[r2SCAN meta-GGA] InRuF6 (indium ruthenium fluoride) (R-3): me* along c = 33 m0